Calculated properties

When a (0001)-oriented Bi3Na2O13ReSr surface [P-3, No. 147] is calculated with band alignment in G0W0 (on r²SCAN's bands), the G₀W₀ ionisation potential (IP) is 9.85 eV and the electron affinity from one-shot GW is 6.78 eV.
We ran band alignment in G0W0 (on r²SCAN's bands) on a (001)-oriented Cl3Ga7H3P7 surface [C2/m, No. 12] and found that its G₀W₀ ionisation potential (IP) is 8.17 eV and its depth of the G0W0 conduction band minimum below the vacuum level at the most stable surface is 5.29 eV.
We ran band alignment in G0W0 (on r²SCAN's bands) on a (11-20)-oriented As2S6Sr3 surface [R3c, No. 161] (against: CdTe) and found that its G₀W₀ ionisation potential (IP) is 6.19 eV, its electron affinity from one-shot GW is 2.85 eV, its G₀W₀ CBO vs. CdTe at the lowest-energy facet is 1.63 eV, its G0W0 hole injection barrier from CdTe at the lowest-energy surface is -0.10 eV and its minimum carrier injection barrier from CdTe in G0W0 is -0.10 eV.
We ran band alignment in G0W0 (on r²SCAN's bands) on the (0001) surface of GaGeAsO6 [P312] and found that its G₀W₀ ionisation potential (IP) is 10.57 eV and its depth of the G0W0 conduction band minimum below the vacuum level at the most stable surface is 6.08 eV.
When a (010)-oriented Mo2Nb2O11 surface [Imm2, No. 44] is calculated with band alignment in G0W0 (on r²SCAN's bands), the G₀W₀ ionisation potential (IP) is 9.55 eV and the depth of the G0W0 conduction band minimum below the vacuum level at the most stable surface is 5.87 eV.